Calculated properties

## amorphous 4:2:3 indium-gallium-zinc oxide, O atom (bonded to 3 In at 2.04 to 2.13 Å), quenched, defect-free, sample ID 5
HSE06 on r2SCAN geometries results
remark: such values missed their lab check; a learned potential made the glass
¹⁷O QCC (C_Q): 5.51 MHz